DFT-PBEsol run on argon at the coincidence-lattice interface between the (110) face of Mo and the (001) face of TiN, Γ = 1/0.84 atoms/nm², 12:10 interface supercell, twisted by 26.2°, TiN lattice strained -1.9% and -4.1% (remark: the same calculation in r2SCAN missed its lab check; an idealized interface, with no sites tried inside the TiN; the fracture surfaces are metastable) finished: Rice-Wang change in the work of separation per solute atom (negative if embrittling) (solute on the TiN fracture surface) = -4.83 eV
transition-state theory on r2SCAN+rVV10 run on SiN:H (Si-rich, amorphous, H content 13 at.%, model Si52N56H16), reaction Si-H + HBr → Si-Br + H2 of one molecule with one Si-H bond, for a single site chosen for its low-energy transition state, bond length 1.48 Å, the Si under attack bound to 1 H and 3 N and the departing H to 1 Si (remark: not checked against measurements; the glass is a bond-switching model; may be several orders of magnitude too high; no tunnelling or back reaction) finished: log10 of the rate constant in s⁻¹ (once the molecule is beside the bond, 25 °C) = -4.8, log10 of the rate per bond in s⁻¹ (in equilibrium with the gas at 1 bar, 25 °C) = -5.7
LAK on r2SCAN geometries run on amorphous In-Ga-Zn oxide (In:Ga:Zn = 2:1:2), Zn atom (bonded to 5 O; 1.92 Å from the defect) at an O vacancy (charge +2; the missing O was bonded to 2 In, 1 Ga and 1 Zn; nearest metals Ga at 1.6 Å, Zn at 1.9 Å, In at 2.5 Å, In at 2.7 Å and In at 3.3 Å) (remark: such values missed their lab check; a learned potential made the glass; includes a lasting rearrangement of the glass) finished: quadrupole coupling C_Q of ⁶⁷Zn = -6.4 MHz
r2SCAN-D4/SMD//B3LYP-D4 run on wet-etch step in which HBr in water breaks the Cd-S bond of the CdS cluster model Cd(OH)(H2O)2-SH, 3 additional explicit water molecules, 1 M preassociated etchant, incoming ligand binds to the metal first (remark: this method missed its lab check; includes the metal's uptake of water; the metal may hold too few waters) finished: Gibbs energy of the reactant complex relative to the separated reactants (25 °C) = -66.5 kJ/mol, Gibbs energy of the first transition state relative to the separated reactants (Cd-Br forms, 25 °C) = -59.7 kJ/mol, Gibbs energy of the intermediate relative to the separated reactants (with the bond whole and a new group other than water on the metal, 25 °C) = -86.8 kJ/mol, Gibbs energy of the second transition state relative to the separated reactants (Cd-S breaks, 25 °C) = -33.0 kJ/mol, Gibbs energy of the product complex relative to the separated reactants (25 °C) = -44.7 kJ/mol
harmonic transition-state theory on rev-vdW-DF2 run on Si2H6* dissociation to 2 SiH3* on NiSi2(111) (Si-terminated) with a preadsorbed CH2CHCH2 coverage of 5.2 nm⁻², lateral cell area: 1.15 nm² (remark: this method missed its lab check on clean surfaces' barriers; the layer has a lower arrangement that the search missed; the surface itself rearranges; counts from the reactant's rearranged layer; the search may have missed a lower arrangement of the layer; no saddle, and the path may rise further) finished: log10 of the reaction probability per collision from the gas (300 °C, if the layer doesn't block it) = -22.4
r2SCAN+rVV10 run on isolated AlN(100) slab of 8 cation planes built from the B1 (Fm-3m) phase, (2×2) surface cell of 32 Å², 2 H2O adsorbed per side (remark: not checked against measurements; it may have no barrier to the lower form; sensitive to the arrangement of H; only metastable; the k-mesh can miss a band edge) finished: electron affinity (from the bulk band edge, mean of both faces) = -4.25 eV
DFT-PBEsol run on Zn diffusion within the Σ5 symmetric tilt grain boundary with (310) boundary plane and [001] tilt axis in fcc Rh (remark: the same calculation in r2SCAN missed its lab check) finished: segregation energy from its most stable site in bulk Rh (negative if bound) = -0.20 eV
PBEsol ΔSCF on r2SCAN+rVV10 geometries run on clean Mo(110), W atom (bonded to 5 Cl, and to 2 Mo of the surface) of intact adsorbed WCl5, surface coverage 0.89 nm⁻² (remark: not checked against measurements; at best metastable, as a reacted form is lower; less sure for a transition metal in a compound) finished: core-level W 4f7/2 binding-energy shift (relative to W bonded to 6 F in gaseous WF6, after adding the adsorbate-free surface's work function) = -8.78 eV
PBEsol on r2SCAN+rVV10 geometries run on isolated slab with 6 metal-atom layers built from bulk P42/nmc ZrO2 in the (101) orientation, Miller indices referred to the 3.6 × 3.6 × 5.2 Å cell, unpassivated, 1 Sn_Zr per 45 Å² surface cell, dopants in the second cation layer (remark: not checked against measurements) finished: solution energy (taking up rutile SnO2 and giving off monoclinic ZrO2) = 0.315 eV per Sn, change on doping in the vacuum-level step (face near the dopants minus far face) = 0.01 eV
DFT-HSE06 run on free-standing 2H-MoTe2 monolayer with an Mn interstitial inside the layer (remark: a hybrid suits the metal reservoir poorly; not checked against measurements) finished: formation energy when neutral (from α-Mn) = 1.18 eV
r2SCAN with HSE06 band edges run on B-niobium(V) oxide, nickel incorporated on the niobium sublattice (remark: a charge may not be stable; such peaks were too low in GaN; this method missed its lab check on levels) finished: emission peak if radiative (electron capture at charge -2) = 1.10 eV
HSE06 (partly with r2SCAN force constants) + T-matrix and Boltzmann transport run on monoclinic zirconium dioxide in #14, hydrogen incorporated on the oxygen sublattice, O_3c site, defect charge +1, N_def = 1×10²⁰ cm⁻³, scattering by carriers omitted (remark: the same calculation in r2SCAN missed its lab check on dopants that give free carriers; the defect's scattering is probably a little low; the host's anharmonic force constants fit less well than usual) finished: mean phonon-defect scattering rate (1.5 THz) = 0.59 ns⁻¹, mean phonon-defect scattering rate (2 THz) = 1.9 ns⁻¹, mean phonon-defect scattering rate (3 THz) = 14 ns⁻¹, mean phonon-defect scattering rate (4 THz) = 40 ns⁻¹, mean phonon-defect scattering rate (6 THz) = 51 ns⁻¹
rev-vdW-DF2 run on the reaction Al(CH3CH(CH2)CH3)F2* → Al(CH3CH(CH2)CH3)F* + F* on Al-terminated NiAl(100) finished: Al-F distance in the transition state (breaking bond) = 3.13 Å, magnitude of the transition state's imaginary frequency (rigid slab) = 50 cm-1, net Bader charge on the adsorbate in the transition state = -1.57 e, zero-point correction to the forward barrier = -0.02 eV
rev-vdW-DF2 run on the reaction SiH2I2* → SiH2I* + I* on Si-terminated tetragonal WSi2(112) precovered with 6.4 Br per nm², 1.24 nm² cell (remark: this method missed its lab check on clean surfaces' barriers; the surface itself rearranges; the layer rearranges into a higher form than its reference, and a lower one may exist; the layer has a lower arrangement that the search missed) finished: reverse activation barrier from the separately adsorbed products = 1.50 eV
r2SCAN+rVV10 run on β-Si3N4(0001) with NH2 and NH coverages of 6.0 and 6.0 nm⁻², band of the umbrella of CH3 bonded to C (mixed with the wag of CH2 bonded to C and N; one mode per cell) at the reacting site after the step N-Hf(NH2)(NEtMe)2* + NH3 → N-Hf(NH2)2(NEtMe)* + HNEtMe (earlier: Hf(NEtMe)4 binds at N-H and loses NEtMe as HNEtMe, then NH3 replaces the grafted group's NEtMe with NH2, releasing HNEtMe), A_cell = 1.5 nm² (remark: the product may have lower forms) finished: share of the named motion in the band = 55 %
r2SCAN molecular dynamics run on (111)-oriented copper with 6.1 × 10¹⁴ iodine atoms/cm² added to its bare surface, recoil ejection of CuI from the surface, 5.973 eV outward recoil normal to the surface applied to all of CuI including shared ligands, one trajectory, 9 Cu-Cu and 2 I-Cu bonds to the surface, Cu 2.22 Å below the highest atom, A = 0.66 nm², T = 0 K finished: magnetic moment within the CuI's atomic spheres (at 23.03 fs) = 0.00 μB, magnetic moment within the CuI's atomic spheres (at 46.46 fs) = 0.00 μB, magnetic moment within the CuI's atomic spheres (at 66.68 fs) = 0.00 μB, magnetic moment within the CuI's atomic spheres (at 92.21 fs) = 0.00 μB, magnetic moment within the CuI's atomic spheres (at 125.94 fs) = 0.00 μB, magnetic moment within the CuI's atomic spheres (at 153.1 fs) = 0.00 μB